At the HSE06 level, a (100)-oriented surface of CrTiHf2N4 (I-4m2) (6.6-Å-thick slab) shows a density of states within about 0.2 eV of the Fermi level of 0.151 states/eV per atom and a largest spin moment on one atom of 3.241 μB.
According to WC, a (10-10)-oriented surface of Zr2HfC3 (P-3m1) (5.7-Å-thick slab) has a density of states within about 0.2 eV of the Fermi level of 0.584 states/eV per atom.
At the r2SCAN level, HfTiTa2Ge2 (I4mm) shows a density of states within about 0.2 eV of the Fermi level of 0.433 states/eV per atom.
At the r2SCAN level, the (0001) surface of YbHg3 (P63/mmc) (9.9 Å film) shows a density of states within about 0.2 eV of the Fermi level of 0.529 states/eV per atom.